DFT results

When Al(N(CH3)2)(CH3)2 adsorbed on Mo(110) is calculated with r²SCAN+rVV10//rev-vdW-DF2 (remark: the same calculation in rev-vdW-DF2 missed its lab check on binding energies; some starts fell apart, so it may be short-lived), the harmonic free energy of adsorption at 10 Pa (200 °C) is -1.31 eV, the harmonic free energy of adsorption at 10 Pa (300 °C) is -1.00 eV and the harmonic free energy of adsorption at 10 Pa (400 °C) is -0.70 eV.